Computed values

crystal	space group	case	functional	Sn-O bond length (most elongated bond of this type) under a tensile strain of 13.1% [Å]	Sn-O bond length (most elongated bond of this type) under a tensile strain of 13.8% [Å]	Sn-O bond length (most elongated bond of this type) under a tensile strain of 15% [Å]	Sn-O bond length (most elongated bond of this type) under a tensile strain of 17.5% [Å]	Sn-O bond length (most elongated bond of this type) under a tensile strain of 20% [Å]
O1 Sn1	No. 129	litharge structure, in tension along [001], other stresses relaxed	r2SCAN+rVV10	2.221	2.221	2.221	2.220	2.220